SrPdAgAs2 (P4/nmm)
functional: r2SCAN-L
density of states within about 0.2 eV of the Fermi energy: 0.292 states/eV per atom

TaPt2Se3Te3 (No. 8)
functional: PBEsol
density of states within about 0.2 eV of the Fermi energy: 0.511 states/eV per atom
modulus of rigidity (Hill average): 19.06 GPa
polycrystalline Young's modulus (Hill): 47.85 GPa
polycrystalline Poisson's ratio ν (Hill average): 0.255
vL (polycrystal): 2.535 km/s
shear sound speed (polycrystalline): 1.454 km/s

DyTl (No. 221)
functional: HSEsol
density of states within about 0.2 eV of the Fermi energy: 3.545 states/eV per atom
spin polarisation near the Fermi level: -84.65 %
maximum site-projected spin moment: 4.910 μ_B

VSn2S2Se4 (No. 8), 2D sheet, 1 layer
functional: LDA
density of states within about 0.2 eV of the Fermi energy: 0.430 states/eV per atom
spin polarisation near the Fermi level: 48.35 %
maximum site-projected spin moment: 0.615 μ_B